Crystal	Symmetry	System	Functional	Remark	Result
conversion of adsorbed (CH3)3CNH2 to adsorbed CH3C(CH2)(CH3)NH2 plus adsorbed hydrogen on Ru(0001) covered beforehand by 1.3 DMPD per nm²	-	1.59 nm² cell, dmpd: 2,4-dimethylpentadienyl	rev-vdW-DF2	-	carbon-hydrogen distance in the activated complex (bond being broken) 1.53 Å; TS imaginary mode frequency with a frozen slab (absolute value) 987 cm-1; Q_ads^TS (Bader, net) -0.11 e; zero-point vibrational energy correction to the forward reaction barrier -0.16 eV
amorphous Ga-Zn-O with Ga:Zn = 2:1	-	Zn atom (bonded to 4 O; 3.46 Å from the defect) at interstitial H (charge -1; as a hydroxyl; nearest metals Zn at 2.3 Å, Ga at 2.5 Å, Ga at 3.1 Å, Zn at 3.4 Å and Ga at 3.4 Å)	HSE06 on r2SCAN geometries	such values missed their lab check; a learned potential made the glass; metals trap two of the electrons	⁶⁷Zn NMR quadrupolar coupling parameter C_Q 12.9 MHz
GaN in the NaCl (B1) structure containing 25% calcium and 25% germanium on the metal sites	-	fully relaxed, single Ga24Ca12Ge12N48 SQS	r2SCAN+rVV10	not checked against measurements	lattice parameter a 4.452 Å
surface-hydroxylated m-ZrO2(-111) (4.5 OH_br/nm²)	-	surface Zr atom (bonded to 6 O, and to O of the adsorbate; 1.2 Å below the adsorbate-free surface's top heavy atom) beside intact adsorbed AlMe2(OiPr), surface coverage 0.75 nm⁻²	r2SCAN+rVV10	a bond of the surface opens	smallest bonded Zr–O distance 2.07 Å; maximum bond distance r_max(Zr–O) 2.22 Å; bond length between surface Zr and adsorbate O 2.22 Å
shorted capacitor of wurtzite Al0.67Sc0.33N (0001) on Ti-ended TiN(111) and under W(110)	-	8 cation planes thick, ordered alloy with zigzag chains of the rarer cation, rock-salt TiN and bcc W strained to fit the film, abrupt single-domain model, at the bottom electrode	LDA on r2SCAN+rVV10 geometries	the same calculation in r2SCAN+rVV10 missed its lab check; the bottom electrode is strained by up to 5.6%; includes any change in the interface's bonding	Φn(P away from electrode) − Φn(P toward electrode) -0.96 eV
NH2NH on Mo(321) with 6.3 preadsorbed Br atoms per nm²	-	surface cell area 1.11 nm²	rev-vdW-DF2	-	Bader charge on the adsorbate (net) -0.44 e; change in surface work function after adsorption -0.30 eV; maximum harmonic vibrational wavenumber of the adsorbate 3305 cm-1
BPSG oxide with atomic ratios B/Si = 3/14 and P/Si = 2/14 (simulation cell Si28B6P4O75)	-	reaction P=O + HCl → P(Cl)-OH of one molecule with one P=O bond, lowest located in a site search for this bond type	rev-vdW-DF2 on r2SCAN+rVV10 geometries	barely checked against measurements; the glass is a bond-switching model; probably about 0.2 eV too low, to judge by coupled cluster on molecules; the molecule may have easier ways to react	E(TS) − E(free molecule) − E(empty glass) 0.58 eV
reaction Hf(CH3)2(Cp)* → Hf(CH3)2* + (Cp)* on Si-terminated HfSi(210) (axes b < c < a)	-	-	rev-vdW-DF2	DFT didn't follow the whole path	hafnium-carbon distance in the activated complex (bond being broken) 3.40 Å; TS imaginary mode frequency with a frozen slab (absolute value) 67 cm-1; Q_ads^TS (Bader, net) -0.41 e; zero-point vibrational energy correction to the forward reaction barrier -0.10 eV
amorphous In-Ga-O with In:Ga = 3:1	-	Ga atom (bonded to 5 O; 3.76 Å from the defect) at an O vacancy (charge 0; the missing O was bonded to 3 In and 1 Ga; nearest metals In at 1.8 Å, In at 2.0 Å, Ga at 2.1 Å, In at 2.7 Å and Ga at 3.7 Å)	HSE06 on r2SCAN geometries	such values missed their lab check; a learned potential made the glass; it may ionize in a larger cell	nuclear quadrupole coupling constant C_Q of ⁷¹Ga 9.4 MHz
amorphous phase of In-Ga-Zn-O with 3:2:1 cation stoichiometry	-	Zn atom (bonded to 5 O; 3.97 Å from the defect) at interstitial H (charge +1; as a hydroxyl; nearest metals Ga at 2.4 Å, Zn at 2.7 Å, In at 2.7 Å, Ga at 2.8 Å and In at 3.2 Å)	r²SCAN	such values missed their lab check; a learned potential made the glass	⁶⁷Zn NMR quadrupolar coupling parameter C_Q -14.4 MHz; asymmetry parameter η of the electric field gradient tensor 0.71
amorphous phase of In-Ga-Zn-O with 2:1:2 cation stoichiometry	-	In atom (bonded to 5 O and 1 H; to 5 O without the defect; 2.22 Å from the defect) at interstitial H (charge -1; as H on metal; nearest metals In at 1.8 Å, In at 2.2 Å, Ga at 2.7 Å, Zn at 2.8 Å and Ga at 2.9 Å)	r²SCAN	such values missed their lab check, which had only other elements; a learned potential made the glass; usually not the lowest form at this charge	indium-115 quadrupolar coupling C_Q -121 MHz; asymmetry parameter η of the electric field gradient tensor 0.87
reaction RuF5* → RuF4* + F* on Al-terminated RuAl(100) precovered with 5.6 CH3 per nm²	-	surface cell area 1.07 nm²	rev-vdW-DF2	the layer rearranges into a higher form than its reference, and a lower one may exist	ruthenium-fluorine distance in the activated complex (bond being broken) 2.67 Å; TS imaginary mode frequency with a frozen slab (absolute value) 196 cm-1; Q_ads^TS (Bader, net) -3.13 e; zero-point vibrational energy correction to the forward reaction barrier -0.04 eV
N interstitial segregant at the (114)[1-10] symmetrical tilt grain boundary in C11b-type WSi2	-	one solute per 0.82 nm² of boundary area	RPBE	not checked against measurements	change in ideal work of separation per segregant atom, Rice-Wang thermodynamic model, segregant remaining at its as-fractured site (negative if embrittling) -1.67 eV
gas-phase protolysis Pt(CH3O)(MeCp)(CH3)2 + CH3OH → Pt(CH3O)2(MeCp)(CH3) + CH4	-	-	transition-state theory with Eckart tunneling on PBE0-D3(BJ)//ωB97X-D3(BJ)	the same calculation in ωB97M-V missed its lab check on rates; part of the path wasn't followed, so the barrier may be higher	log10 of the bimolecular rate constant in cm³/(molecule·s) at 100 °C (high-pressure limit) -35.3; log10 of the bimolecular rate constant in cm³/(molecule·s) at 200 °C (high-pressure limit) -31.0; log10 of the bimolecular rate constant in cm³/(molecule·s) at 300 °C (high-pressure limit) -28.1; log10 of the bimolecular rate constant in cm³/(molecule·s) at 400 °C (high-pressure limit) -26.0
a (001) superlattice of perovskite BaTiO3 and CaTiO3	-	1 and 1 cation planes in turn, stress-free, space group Pmm2, pseudocubic axes a ≤ b	GGA-PBEsol	not checked against measurements; the cell is polar, so this may be a frozen ferroelectric's response; its symmetry isn't settled	point-charge polarization with formal ionic charges 40.3 μC/cm2
reaction Rh(MeCp)(chd)* + H* → Rh(chd)* + MeCpH* on Rh(111) precovered with 10.2 H per nm²	-	1.57 nm² cell, MeCpH: 1-methylcyclopentadiene, chd: 1,3-cyclohexadiene	rev-vdW-DF2	this method missed its lab check on clean surfaces' barriers; the path may rise further; the barrier may be too low, as DFT didn't follow the whole path; only an estimate, as no saddle converged	transition-state energy relative to the separately adsorbed reactants 0.58 eV
diamond-cubic Ge	Fd-3m	Co on Ge's site, at the measured lattice, charge -2, spin 3/2, about Td symmetry, nucleus: Ge with 4 Ge at 2.44 to 2.45 Å, 6.18 Å from the atom with the most spin, mean of 12 alike	HSE	-	spin density integrated over the atom's Voronoi cell 0.011 electrons; atomic s spin population ρs (PAW sphere) 0.003 electrons; p-orbital spin population in the atom's PAW sphere 0.005 electrons
gaseous BMe2(OMe2)	-	name: (dimethyl ether)dimethylboron	ωB97M-V//ωB97X-D3(BJ)	not checked against measurements; the ion is at best metastable	electron affinity (adiabatic, anion in loosely held pieces) -0.07 eV
low-density amorphous InGaZnO4 (5.53 g/cm³)	-	In atom (neighbours O at 2.04, 2.13, 2.13, 2.17 and 2.17 Å; nearest metal Zn at 3.01 Å; 4.26 Å from the defect) at an O vacancy with one H 2.6 Å away (charge 0; as H on metal; the missing O was bonded to 1 Ga and 3 Zn; the metals nearest to the vacant site are Ga at 2.0 Å, Zn at 2.3 Å, Zn at 2.6 Å, Zn at 2.8 Å and Zn at 3.3 Å)	LAK on r2SCAN geometries	not checked against measurements; a learned potential made the glass; the structure isn't a minimum in HSE06; it may ionize in a larger cell; the isotropic part lacks core polarization; this form is never the stable one in HSE06	isotropic hyperfine constant A_iso of ¹¹⁵In 233 MHz; principal ¹¹⁵In hyperfine coupling constant of least magnitude 230 MHz; ¹¹⁵In A-tensor principal value (middle by absolute value) 230 MHz; ¹¹⁵In hyperfine interaction along the principal axis of strongest coupling 238 MHz
ordered Hf0.5Zr0.5O2	Pc, No. 7	(Vac_O–Sc_Hf) defect complex, polar orthorhombic phase, Hf and Zr in alternate (001) planes, charge +2, spin 1/2, on the O site with 2 Hf and 1 Zr at a mean 2.11 Å, about C1 symmetry, nucleus: Hf with 7 O at 2.06 to 2.26 Å, 3.16 Å from the atom with the most spin	HSE	the isotropic part lacks core polarization	isotropic hyperfine coupling constant of ¹⁷⁷Hf -1.70 MHz; axial part (A∥ − A_iso)/2 of the ¹⁷⁷Hf hyperfine tensor 0.21 MHz
hydroxylated (101) face of α-cristobalite SiO2 with 4.9 OH nm⁻² present as single silanols	-	band of the Hf-O stretch of O bonded to C and Hf (mixed with the skeletal bend at O bonded to C and Hf; one mode per cell) at the reacting site after the step O-HfCl3* + glycol → O-HfCl2(OCH2CH2OH)* + HCl (earlier: HfCl4 binds at O-H and loses Cl as HCl), cell area 1.6 nm²	r2SCAN+rVV10	the product may have lower forms	mean length of the bonds involved in the stretch 1.985 Å; bond-projected interatomic force constant in Cartesian coordinates 15.0 eV/Å²; relative contribution of the named vibration to the band 57 %
amorphous Ga-Zn-O with Ga:Zn = 1:5	-	O atom (bonded to 5 Zn at 1.96 to 2.37 Å), no defects, quench #6	r²SCAN	such values missed their lab check; a learned potential made the glass	¹⁷O quadrupole coupling C_Q (eQV_zz/h) -2.65 MHz; asymmetry parameter η of the electric field gradient tensor 0.52
the reaction cyclo[CH2CH2CH2CHCH]* → cyclo[CH2CH2CHCHCH]* + H* on Si/Ti-terminated Ti5Si3(0001)	-	-	rev-vdW-DF2	this method missed its lab check; the program warned about an electronic state	forward activation barrier from the adsorbed reactant 0.68 eV; ETS relative to the gas-phase reactant -1.31 eV
β-Ga2O3	C2/m	Tc on Ga's site, charge +2, spin 1, on the Ga site with 6 O at a mean 2.00 Å, about C1 symmetry, nucleus: Ga with 4 O at 1.82 to 1.87 Å, 3.39 Å from the atom with the most spin	r2SCAN on HSE06 geometries	the isotropic part lacks core polarization; in a test radical the isotropic part was over 25% off the all-electron value	⁶⁹Ga isotropic hyperfine coupling 25.8 MHz; b(⁶⁹Ga) (axial hf term, A∥ = a + 2b) 2.08 MHz